compound	space group	system	functional	remark	formation energy [eV]
Cd5ZnSSe5	P3m1	neutral Zn-on-Se antisite (site 2 of 5), 36-atom cell, from the pure elements	DFT-LDA	doubtful: it includes the strain energy of another functional's geometry	3.8
monoclinic ordered PtGe0.375Si0.625	Pm	neutral Si monovacancy (VSi) (site 1 of 4), 32-atom cell, from the pure elements	MACE-MPA-0 (machine-learned potential)	-	1.3